CoCdO3 [C2/c] by PBE → minimum distance from Co to any other atom 1.790 Å